Crystal & System & Theory & Remark & Mean H-P ICOHP (added H bonded to 1 P) [eV] & Mean H-P bond order ICOBI (added H bonded to 1 P) \\
\hline
InP (110) surface, bare before adsorption, with 16.3 × 10¹⁴ H atoms/cm² adsorbed & 1.47 nm² cell & r2SCAN+rVV10 & a rebuilt layer, which a real surface needn't reach; from a provisional projection & -6.59 & 0.96 \\